Task: estimate the GW (G0W0@PBE) result for WN2 in Fd-3m.
Answer: computed lowest direct bandgap 0.837 eV

Q: What does r2SCAN give for Sc4Ga3N7 in C2/m?
A: The computed lowest direct bandgap is 1.375 eV.